Simulation summary

transition-state theory on rev-vdW-DF2//r2SCAN+rVV10 gives the reaction O-H* + SiMeCl3 → O-SiMeCl2* + HCl (first ligand exchange) on hydroxylated monoclinic-phase HfO₂(1̄11) at 2.3 terminal plus 2.3 bridging OH per nm² (1.31 nm² cell) (remark: r2SCAN+rVV10 missed its lab check on barriers; a lower path may exist) a decimal logarithm of the barrier-crossing rate constant in s⁻¹ from the initial state at 400 °C of 8.1. transition-state theory on HSE06-D3(BJ)//r2SCAN+rVV10 with a CCSD(T) cluster correction gives the reaction O-H* + O-SnMe(NMe2)2* → (O)2SnMe(NMe2)* + HNMe2 (later ligand exchange; following O-H* + SnMe(NMe2)3 → O-SnMe(NMe2)2* + HNMe2; the grafted Sn is bonded to one O of the surface) on SiO₂ (amorphous, OH coverage 4.1 nm⁻²) (1.45 nm² cell) (remark: r2SCAN+rVV10 missed its lab check on barriers; a higher saddle may lie on the way; one patch of a glass that a learned potential made; the products lie above the transition state) a log10 of the first-order rate constant for barrier crossing in 1/s at 100 °C of 5.3, a log10 of the first-order rate constant for barrier crossing in 1/s at 200 °C of 6.7, a log10 of the first-order rate constant for barrier crossing in 1/s at 300 °C of 7.6 and a log10 of the first-order rate constant for barrier crossing in 1/s at 400 °C of 8.3. transition-state theory on RPBE//r2SCAN+rVV10 predicts that the etch step (*Ge)GeI3 → *GeI + GeI2(g) (GeI2 leaving; once the site has reacted with 2 HI) on Ge(111) capped by a monolayer of H, one on each topmost Ge (1.25 nm² cell) (remark: r2SCAN+rVV10 missed its lab check on barriers; the saddle may be that of another motion) has a base-10 logarithm of the rate constant over the barrier, in s⁻¹, at 25 °C of 9.2, a base-10 logarithm of the rate constant over the barrier, in s⁻¹, at 250 °C of 10.8 and a base-10 logarithm of the rate constant over the barrier, in s⁻¹, at 600 °C of 11.6. transition-state theory on rev-vdW-DF2//r2SCAN+rVV10 predicts that the reaction GaCl3(g) → GaCl2* + Cl* (dissociative adsorption; GaCl2 goes to the P atom and Cl to the In atom) at two bonded surface atoms (bare In and bare P) on adsorbate-free InP(110) (1.47 nm² cell) (remark: r2SCAN+rVV10 missed its lab check on barriers) has a log10 of the surface reaction rate constant in s⁻¹, starting from the adsorbed state, at 400 °C of 7.2, a log10 of the surface reaction rate constant in s⁻¹, starting from the adsorbed state, at 550 °C of 8.2 and a log10 of the surface reaction rate constant in s⁻¹, starting from the adsorbed state, at 700 °C of 9.0. transition-state theory on rev-vdW-DF2//r2SCAN+rVV10 predicts that the reaction Si-N-H* + WF6 → Si-N-WF5* + HF (next cycle's ligand exchange; following N-H* + SiCl4 → N-SiCl3* + HCl and then N-SiCl3* + NH3 → N-SiCl2(NH2)* + HCl and then N-SiCl2(NH2)* + NH3 → N-SiCl(NH2)2* + HCl and then N-SiCl(NH2)2* + NH3 → N-Si(NH2)3* + HCl; the grafted Si is bonded to one NH of the surface) on β-Si₃N₄(0001) with respective NH₂ and NH surface densities of 6.0 and 6.0 nm⁻² (1.50 nm² cell) (remark: r2SCAN+rVV10 missed its lab check on barriers) has a base-10 logarithm of the forward reaction rate constant (s⁻¹) from the adsorbed complex at 300 °C of 5.4 and a base-10 logarithm of the forward reaction rate constant (s⁻¹) from the adsorbed complex at 400 °C of 6.5. transition-state theory on rev-vdW-DF2//r2SCAN+rVV10 predicts that the reaction Si-H* + Ti(OMe)4 → Si-Ti(OMe)3* + MeOH (ligand exchange on a hydrogen-ended surface) on Si(100)-(2×1), with one H on each dimer atom (1.18 nm² cell) (remark: not checked against measurements) has a base-10 logarithm of the forward reaction rate constant (s⁻¹) from the adsorbed complex at 100 °C of -2.8, a base-10 logarithm of the forward reaction rate constant (s⁻¹) from the adsorbed complex at 200 °C of 0.5, a base-10 logarithm of the forward reaction rate constant (s⁻¹) from the adsorbed complex at 300 °C of 2.6 and a base-10 logarithm of the forward reaction rate constant (s⁻¹) from the adsorbed complex at 400 °C of 4.1. transition-state theory on rev-vdW-DF2//r2SCAN+rVV10 predicts that the reaction Cl* + H* → HCl (ligand's removal by adsorbed hydrogen; following HCl → Cl* + H*) on Pt(111) clean surface (1.07 nm² cell) (remark: not checked against measurements; its electronic state is in doubt; the products lie above the transition state) has a log₁₀ of the first-order rate constant for crossing the barrier from the start of the path, in s⁻¹, at 100 °C of 4.8, a log₁₀ of the first-order rate constant for crossing the barrier from the start of the path, in s⁻¹, at 200 °C of 6.7, a log₁₀ of the first-order rate constant for crossing the barrier from the start of the path, in s⁻¹, at 300 °C of 7.9 and a log₁₀ of the first-order rate constant for crossing the barrier from the start of the path, in s⁻¹, at 400 °C of 8.8. transition-state theory on HSE06-D3(BJ)//r2SCAN+rVV10 gives the reaction O-H* + AlMe3 → O-AlMe2* + CH4 (first ligand exchange) on hexagonal La₂O₃(0001) hydroxylated to 10.0 OH/nm² (1.20 nm² cell) (remark: r2SCAN+rVV10 missed its lab check on barriers) a log10 of the surface reaction rate constant in s⁻¹, starting from the adsorbed state, at 100 °C of 3.0, a log10 of the surface reaction rate constant in s⁻¹, starting from the adsorbed state, at 200 °C of 5.0, a log10 of the surface reaction rate constant in s⁻¹, starting from the adsorbed state, at 300 °C of 6.3 and a log10 of the surface reaction rate constant in s⁻¹, starting from the adsorbed state, at 400 °C of 7.2. transition-state theory on rev-vdW-DF2//r2SCAN+rVV10 gives the reaction AlMe3 → AlMe2* + Me* (dissociative adsorption) on Ta(110) clean surface (1.23 nm² cell) (remark: r2SCAN+rVV10 missed its lab check on barriers; a barrierless path may exist; a lower path may exist) a log10 of the surface reaction rate constant in s⁻¹, starting from the adsorbed state, at 100 °C of 10.6, a log10 of the surface reaction rate constant in s⁻¹, starting from the adsorbed state, at 200 °C of 11.1, a log10 of the surface reaction rate constant in s⁻¹, starting from the adsorbed state, at 300 °C of 11.4 and a log10 of the surface reaction rate constant in s⁻¹, starting from the adsorbed state, at 400 °C of 11.6. transition-state theory on r2SCAN+rVV10 predicts that the etch step (*GeH)(*Si)2Si(OH) + HF(g) + H2O(g) → (*GeH)(*Si)SiF(OH) + *SiH + H2O(g) (HF breaking the Si-Si back bond, with H2O as the proton's relay) on (100) surface of Si₀.₅Ge₀.₅ whose dimers each carry OH on silicon and H on germanium, on alternate sides of the row (at the Si that starts bonded to O at 1.66, Si at 2.35, Si at 2.36 and Ge at 2.47 Å, whose 2.35 Å bond breaks, 1.22 nm² cell) (remark: this method missed its lab check on barriers; one random arrangement of the alloy; other bonds change too) has a log10 k (k in s⁻¹, reaction from the adsorbed state, 25 °C) of -10.4, a log10 k (k in s⁻¹, reaction from the adsorbed state, 250 °C) of -0.2 and a log10 k (k in s⁻¹, reaction from the adsorbed state, 600 °C) of 5.2. transition-state theory on r2SCAN+rVV10 predicts that the reaction O-H* + ZrCl4 → O-ZrCl3* + HCl (first ligand exchange) on hydroxylated anatase TiO₂(001) surface with a terminal OH density of 4.7 nm⁻² (1.28 nm² cell) (remark: this method missed its lab check on barriers) has a log10 of the surface reaction rate constant in s⁻¹, starting from the adsorbed state, at 100 °C of 3.4, a log10 of the surface reaction rate constant in s⁻¹, starting from the adsorbed state, at 200 °C of 5.3, a log10 of the surface reaction rate constant in s⁻¹, starting from the adsorbed state, at 300 °C of 6.6 and a log10 of the surface reaction rate constant in s⁻¹, starting from the adsorbed state, at 400 °C of 7.5. transition-state theory on RPBE//r2SCAN+rVV10 gives the reaction O-H* + AlMe2(OiPr) → O-AlMe(OiPr)* + CH4 (first ligand exchange) on wurtzite-phase ZnO(101̄0) carrying 3.0 terminal OH/nm², 3.0 bridging OH/nm² and 3.0 H₂O/nm² (1.34 nm² cell) (remark: r2SCAN+rVV10 missed its lab check on barriers) a log10 of the surface reaction rate constant in s⁻¹, starting from the adsorbed state, at 100 °C of 0.9, a log10 of the surface reaction rate constant in s⁻¹, starting from the adsorbed state, at 200 °C of 3.4, a log10 of the surface reaction rate constant in s⁻¹, starting from the adsorbed state, at 300 °C of 5.0 and a log10 of the surface reaction rate constant in s⁻¹, starting from the adsorbed state, at 400 °C of 6.2. transition-state theory on HSE06-D3(BJ)//r2SCAN+rVV10 predicts that the reaction CH3* + H* → CH4(g) (recombinative desorption) at the two atoms of one dimer (Si-CH3 and Si-H) on 3C-SiC(001) (2×1), H-covered apart from the site (1.52 nm² cell) (remark: r2SCAN+rVV10 missed its lab check on barriers; a higher saddle may lie on the way; other bonds change too) has a log k (base 10, s⁻¹), 1100 °C of 1.0, a log k (base 10, s⁻¹), 1350 °C of 3.0 and a log k (base 10, s⁻¹), 1600 °C of 4.5. transition-state theory on RPBE//r2SCAN+rVV10 predicts that the ligand transfer F* + AlCl(CH3)2 → CH3* + AlFCl(CH3), which hands CH3 to a top In atom (originally bonded to 3 O and 3 F; already with 2 CH3 in place of as many F; already 2.7 Å from its original site) on fluorinated bixbyite In₂O₃(111) with 3.4 F/nm² (1.78 nm² cell) (remark: r2SCAN+rVV10 missed its lab check on barriers; the barrier may be largely the molecule's release from another site; the reagent may bind far more strongly at the surface's O) has a log10 of the surface reaction rate constant in s⁻¹ at 150 °C, from the adsorbed state of -3.6, a log10 of the surface reaction rate constant in s⁻¹ at 250 °C, from the adsorbed state of -0.6 and a log10 of the surface reaction rate constant in s⁻¹ at 350 °C, from the adsorbed state of 1.4. transition-state theory on rev-vdW-DF2//r2SCAN+rVV10 predicts that the reaction TiCl4 → TiCl3* + Cl* (dissociative adsorption) on clean TiN(100) (1.16 nm² cell) (remark: r2SCAN+rVV10 missed its lab check on barriers; a structure isn't fully relaxed) has a log10 of the surface reaction rate constant in s⁻¹, starting from the adsorbed state, at 100 °C of -3.0, a log10 of the surface reaction rate constant in s⁻¹, starting from the adsorbed state, at 200 °C of 0.5, a log10 of the surface reaction rate constant in s⁻¹, starting from the adsorbed state, at 300 °C of 2.8 and a log10 of the surface reaction rate constant in s⁻¹, starting from the adsorbed state, at 400 °C of 4.4. transition-state theory on HSE06-D3(BJ)//r2SCAN+rVV10 gives the etch step *GaF2 + HF(g) → *GaF2-F + H (on 1 P), where F is shared with Ga (HF splitting its H-F bond; once the site has reacted with 2 HF) on bare GaP(110) (1.25 nm² cell) (remark: not checked against measurements; a barrierless path may exist) a log10 of the rate constant (s⁻¹) from an intermediate at 25 °C of 2.2, a log10 of the rate constant (s⁻¹) from an intermediate at 250 °C of 6.6 and a log10 of the rate constant (s⁻¹) from an intermediate at 600 °C of 8.9.